Computed values

1. otherwise hydrogen-terminated Si(001) 2x1 surface with rebonded SB-type steps, reaction SiCl4(g) → SiCl3* + Cl* (dissociative adsorption) at the two atoms of the upper terrace's last dimer (bare Si and bare Si), 4.73 nm² cell: r2SCAN+rVV10 d(Si–Si) at the TS (bond formed) 2.95 angstrom, d(Cl–Si) at the TS (bond formed) 3.76 angstrom, TS bond length of the Si–Cl bond that is cleaved 2.07 angstrom, ν_i(TS), lower bound 129 cm⁻¹
2. V3PN [Cmcm], r2SCAN structure, axes a < c < b: DFT (PBEsol) specific Sharvin conductance, (111) plane 0.767 ×10¹⁵ S/m²
3. gas-phase reaction Sb(NHtBu)3 → Sb(NH2)(NHtBu)2 + Me2C=CH2: PBE0-D3(BJ) (remark: not checked against measurements) one-step enthalpy of the transition state relative to the reactants at 298 K 262.2 kJ/mol, single-step entropy of the transition state relative to the reactants at 298 K and 1 bar -2 J/(mol K)
4. reaction MoH2Cp2* → MoHCp2* + H* on Si-terminated Mo3Si(110): RPBE//rev-vdW-DF2 (remark: the reactant is unbound in this method, so this means little) forward activation barrier from the adsorbed reactant 0.25 eV